formula, symmetry, system, theory, result, experimental value
Fe2Co9Pd, P3m1, +2% uniaxial strain along [0001], DFT-PBEsol, a 2.489 Å; length of lattice vector c 24.74 Å; mass density 9.366 g/cm^3; average nearest-neighbor distance 2.455 Å; d_min(Pd–first shell) 2.489 Å; longest Pd–X distance (X = first-shell neighbor) 2.694 Å, -
Sr2Ca2Sb2S, "I4/mmm, no. 139", +6.75% shear deformation between [001] and [110], hybrid DFT (HSE06), average nearest-neighbor distance 2.925 Å; d_min(Ca–first shell) 2.596 Å; longest Ca–X distance (X = first-shell neighbor) 2.596 Å, -
PtSe2, P21/c, -, r2SCAN+rVV10, calculated energy band gap 1.3 eV, "PtSe2 (1T, P-3m1): band gap = 0.62 eV (film, bilayer, scanning tunneling spectroscopy)"
V7AlN2, Fm-3m, -, BEEF-vdW, Hill-averaged shear modulus GH 76.73 GPa; E_Hill 205.7 GPa; second-order elastic constant C11 335.1 GPa; second-order elastic constant C12 154.3 GPa; second-order elastic constant C44 68.77 GPa; ν_VRH 0.340, -
AgInSe2, "P42/m, no. 84", -, AM05, CBM effective mass 0.42 m_e, -
TaAs2, "C2/m, no. 12", "under biaxial strain of +2% in the (001) plane, other dimensions fixed", rSCAN, calculated energy band gap 0.0 eV, -
Co5Ir2, "C2/m, no. 12", -, BEEF-vdW, D(E) averaged from about 0.2 eV below to about 0.2 eV above EF 1.569 states/eV per atom; spin polarisation near the Fermi level -7.23 %; maximum local spin moment 1.301 μ_B, -
UCuSb, "P63/mmc, no. 194", -, MACE-MPA-0 (machine-learned potential), volume per atom 20 A^3/atom, -